Computed values

| Crystal | Symmetry | System | Functional | Result |
|---|---|---|---|---|
| BaMg4SnSb2 | R-3m | temperature: 900, bands: hse06, carriers: electrons, doping: 19 | AMSET without the carriers' screening of phonons (r2SCAN's bands fitted to HSE06's, with spin-orbit coupling) | S (AMSET, ne = 10¹⁹ cm⁻³, T = 900 K) -382 μV K⁻¹; AMSET power factor at 900 K and optimal electron doping 28.3 μW/(cm K²); n-type PF_max at 900 K (AMSET, best axis) 37.6 μW/(cm K²); n-type power factor anisotropy at 900 K (AMSET, best-axis peak over worst-axis value at the same doping) 3.9; peak n-type ZT at 900 K with an assumed lattice thermal conductivity 1.30 |
| CaYBiTe2 | P4/nmm | - | r2SCAN+rVV10 | bulk elastic modulus 53 GPa |